{"compound": "gaseous Si(OtBu)⁻", "system": "triplet, anion of: (tert-butoxo)silicon", "method": "ωB97X-D3(BJ)", "vibrational zero-point energy [eV]": 3.411}
{"compound": "the gas-phase dissociative ionization e⁻ + RuCpCl → RuCp⁺ + Cl + 2 e⁻", "method": "B2GP-PLYP-D3(BJ)//ωB97X-D3(BJ)", "remark": "not checked against measurements", "thermochemical threshold E_th(0 K) [eV]": 10.61}
{"compound": "gaseous ClCO⁻", "system": "singlet, in loosely held pieces, anion of: chloroformyl radical", "method": "ωB97X-D3(BJ)", "vibrational zero-point energy [eV]": 0.153}
{"compound": "regular Si-Si bond with added H near the interface of Si4O5N2 on Si(001)", "system": "1.0 Å into the Si from interface 1", "method": "TASK", "remark": "one site in one model; the passivant doesn't stay bonded at the defect; the defect moves or rebonds away from this site; the same calculation in HSE06 missed its lab check", "+1/0 trap level above the silicon valence band edge [eV]": 0.53}
{"compound": "Pt3Al", "space_group": "P4/mbm", "system": "r2SCAN structure", "method": "LAK", "⟨v_F⟩ [×10⁵ m/s]": 4.31}
{"compound": "α-cristobalite SiO2(101) with 4.9 single silanols per nm²", "system": "C atom (in C7H15N2, which has no bond to the surface; bonded to N and 2 C; one of 2 alike) of reacted N,N'-dimethyl-2,4-pentanediimine (enamine) (turned into C7H15N2 (with H from the slab, with no bond to the surface)), coverage 0.61 per nm²", "method": "HSE06 ΔSCF on r2SCAN+rVV10 geometries", "remark": "not checked against measurements; other products may be lower", "core-level C 1s binding-energy shift (relative to C bonded to N and 2 C in gaseous Hnacnac, 1.34, 1.38 and 1.50 Å from its heavy neighbours) [eV]": 1.33}
{"compound": "CH3C(CH2)NCHCNC* decomposition to CH3C(CH2)NCHC* + CN* on an Ni-terminated δ-Ni2Si(100) slab with axes labelled so that b < a < c", "method": "harmonic transition-state theory on optB88-vdW//rev-vdW-DF2", "remark": "the same calculation in rev-vdW-DF2 missed its lab check on barriers; the surface itself rearranges", "log10(k_rev/s⁻¹) at 300 °C, per site at unit coverages": 1.5}
{"compound": "hafnon (HfSiO4)", "system": "Si-site vacancy (V_Si), charge 0, spin 1, about C1 symmetry, nucleus: O with 1 O at 1.21 Å and 2 Hf at 2.39 to 2.64 Å, 1.21 Å from the atom with the most spin", "method": "HSE06", "remark": "a lower, rearranged state exists; the state is in doubt", "p-projected spin magnetization within the atom's PAW sphere [electrons]": 0.613}
{"compound": "polar orthorhombic (Pca21) ZrO2 with La on 6.25% of the cation sites and Ta on 6.25% of the cation sites", "system": "stress-free, one quasi-random Zr28La2Ta2O64 cell", "method": "r2SCAN+rVV10", "V/N_cation [Å³]": 34.48, "mean displacement of the anions along the polar axis from the cubic fluorite positions [Å]": 0.281}
{"compound": "the reaction W((CH3)3CN)2(N(CH3)2)2(g) + 2 SiH4(g) → WSi2(s) + 2 CH3C(CH2)CH3(g) + 2 CH3NCH2(g) + 3 H2(g) + 2 NH3(g)", "method": "RPBE//rev-vdW-DF2", "remark": "this method missed its lab check, putting depositions too far uphill", "ΔE_elec of reaction [eV]": 0.46, "free energy of reaction, ΔG_r, at 200 °C and a partial pressure of 1 bar for each gas [eV]": -3.87, "free energy of reaction, ΔG_r, at 300 °C and a partial pressure of 1 bar for each gas [eV]": -4.72, "free energy of reaction, ΔG_r, at 400 °C and a partial pressure of 1 bar for each gas [eV]": -5.57}
{"compound": "(Nb, N)-codoped ZrO2 in the antipolar Pbca structure (12.5% cation and 6.25% anion substitution, respectively)", "system": "stress-free, one quasi-random Zr28Nb4O60N4 cell", "method": "PBEsol", "remark": "not checked against measurements", "relative energy (polar Pca2_1 phase = 0) [meV per formula unit]": -2.7}
{"compound": "bare a-InGaZnO4 surface", "system": "C atom (bonded to 3 H and C; 0.7 Å above the adsorbate-free surface's top heavy atom) of intact adsorbed AlEt3, coverage 0.86 per nm²", "method": "r2SCAN ΔSCF on r2SCAN+rVV10 geometries", "remark": "its lab check passed, but had no case like this; one small patch, and a learned potential made the glass; at best metastable, as a reacted form is lower", "C 1s XPS binding energy referred to the vacuum level of the surface before adsorption and calibrated to a single measured peak [eV]": 290.99}
{"compound": "Ti", "space_group": "P63/mmc, #194", "system": "bound vacancy–boron pair, B next to 12 Ti", "method": "r2SCAN", "B vibrational energy ħω (lowest of three modes, frozen host lattice) [meV]": 23, "ħω_2 of B in the frozen host (ω_1 ≤ ω_2 ≤ ω_3) [meV]": 23, "highest of the three localised-mode energies of boron (frozen host) [meV]": 33}
{"compound": "Al_Ti in the TiN(001)–m-ZrO2(010)–TiN(001) capacitor stack", "system": "in the electrode's outer plane at interface 1, at a site bonded to 5 N + 1 O, 9.2×10¹³ per cm²", "method": "PBEsol", "remark": "one site in one model; the oxide holds a little charge at the Fermi level; only its sign was checked against measurements", "ΔΦ_e, positive for increasing effective work function [eV]": 0.01}
{"compound": "cleavage of fluorine from surface-bound SiF3N(CH3)2, with SiF2N(CH3)2 and F both staying adsorbed, on C54-TiSi2(111) terminated by silicon", "method": "harmonic transition-state theory on optB88-vdW//rev-vdW-DF2", "remark": "the same calculation in rev-vdW-DF2 missed its lab check on barriers; the saddle is mainly another motion than the bond's breaking", "log10 k_fwd (s⁻¹) at 200 °C": 2.8, "log10 k_fwd (s⁻¹) at 300 °C": 4.2, "log10 k_fwd (s⁻¹) at 400 °C": 5.2, "log10(k_rev/s⁻¹) at 300 °C, per site at unit coverages": 2.6, "log10 of the reactive sticking probability at 300 °C": -7.7}
{"compound": "bare Si0.5Ge0.5(100), with buckled dimers (p(2×2))", "system": "etch step (*Ge)2(*SiBr)GeBr → (*Ge)2GeBr2 + *Si (Br moving from its neighbour; once the site has reacted with 1 Br2), 1.22 nm² cell", "method": "r2SCAN+rVV10", "remark": "one random arrangement of the alloy; other bonds change too; the product isn't quite the equation's", "zero-point correction to the reaction energy [eV]": -0.02}
{"compound": "monoclinic HfO2", "space_group": "P21/c", "system": "interstitial C, charge -1, spin 1/2, about C1 symmetry, nucleus: Hf with 7 O at 2.04 to 2.28 Å and 1 C at 2.51 Å, 2.51 Å from the atom with the most spin", "method": "r2SCAN on HSE06 geometries", "remark": "this charge is never the stable one", "spin density integrated over the atom's Voronoi cell [electrons]": 0.072}
{"compound": "the gas-phase dissociative electron attachment e⁻ + AlH(nBu) → AlH + nBu⁻", "method": "r2SCAN-D4//ωB97X-D3(BJ)", "remark": "not checked against measurements", "thermochemical threshold E_th(0 K) [eV]": 2.10}
{"compound": "the reaction BH3* + I* → BH2* + HI* on Mo(321)", "method": "RPBE//rev-vdW-DF2", "remark": "not checked against measurements", "ΔE_rxn (species adsorbed separately) [eV]": 1.75}
{"compound": "4-layer WSe2 with AbA CaC AcA CaC stacking", "system": "sites lettered from the bottom, anions in capitals", "method": "rev-vdW-DF2", "remark": "not checked against measurements", "V_2 − V_1 (mean electrostatic potential at each layer's atoms, layers numbered from the bottom) [mV]": 61.2, "V_3 − V_2 (mean electrostatic potential at each layer's atoms, layers numbered from the bottom) [mV]": 0.6, "V_4 − V_3 (mean electrostatic potential at each layer's atoms, layers numbered from the bottom) [mV]": -9.7}
{"compound": "CoSi2(111) without adsorbates, its outer trilayer consisting of one Co plane between two Si planes", "system": "surface Si atom (bonded to 3 Co and 3 Si, and to Cl of the adsorbate; level with the adsorbate-free surface's top heavy atom) beside reacted SiH2Cl2 (split into ClH2Si (on Co and Si) and Cl (on Co and Si)), coverage 0.91 per nm²", "method": "PBEsol ΔSCF on r2SCAN+rVV10 geometries", "remark": "its lab check passed, but had no case like this; other products may be lower", "BE(Si 2p3/2) relative to the Fermi edge with single-line experimental calibration [eV]": 99.78, "Si 2p3/2 relative binding energy (substrate line set to zero) [eV]": 0.20}
{"compound": "cubic In2O3", "system": "vanadium on the In site, C2-symmetric In site, charge +2", "method": "r2SCAN", "nearest-neighbor V–O distance (2 O atoms) [Å]": 1.80, "V–O bond-stretching force constant (2 nearest O neighbours) [eV/Å²]": 11.5, "vanadium–oxygen separation for the 3rd to 4th closest neighbouring oxygen atoms [Å]": 1.83, "radial force constant per pair for the 3rd to 4th shortest V–O distances [eV/Å²]": 9.5, "V–O distance (5th to 6th nearest O atoms) [Å]": 2.25, "V–O stretching force constant for the 5th to 6th nearest O atoms [eV/Å²]": -1.8}
{"compound": "the aqueous reaction H3PO4 + Y(OH)2(OYCl2(H2O))(H2O) → YCl2(OP(O)(OH)2)(H2O) + Y(OH)3(H2O)", "system": "undissociated molecules at 1 mol/L in pure water, no explicit solvent", "method": "ωB97M-V/C-PCM//B3LYP-D4", "remark": "checked against only a few measurements", "change in Gibbs energy on reaction at 25 °C [kJ/mol]": 8.3}
{"compound": "K single atom on suspended monolayer h-BN containing a four-atom vacancy cluster (B + 3 nearest neighbours)", "system": "where it lands", "method": "r2SCAN+rVV10", "Bader charge of K [e]": 0.85, "m_Hirshfeld(K) [Bohr magnetons]": 0.07, "net magnetic moment (spin) [Bohr magnetons]": 1, "shortest K-B distance [Å]": 2.98}